DFT results

We ran ωB97M-V/SMD//B3LYP-D4 on the wet chemical oxidation of the Ge-Si bond in SiGe (cluster model GeH(SiH₃)F-SiH₃) by HO₂⁻ in water (stepwise oxidative pathway, 1 M etchant, 3 added explicit waters) (remark: this method missed its lab check; no saddle was found, so a constrained structure stands in for it) and found that its electronic energy of the first transition state relative to the separated reactants is -32.5 kJ/mol.